Simulation summary

[hybrid DFT (HSE06)] orthorhombic Ag3VSe4 (space group Ima2, orthorhombic): net spin moment = 0.1 μB per atom
[DFT (PBEsol)] monoclinic Mn2Au5 (space group C2/m, monoclinic), spins ferromagnetic: net spin moment = 1.2 μB per atom
[DFT (r2SCAN)] monoclinic LaGdO3 (lanthanum gadolinium oxide) (space group P2/c, monoclinic): net spin moment = 1.4 μB per atom
[hybrid DFT (HSE06)] monoclinic MnNi2Bi3S6 (space group C2/m, monoclinic): net spin moment = 0.5 μB per atom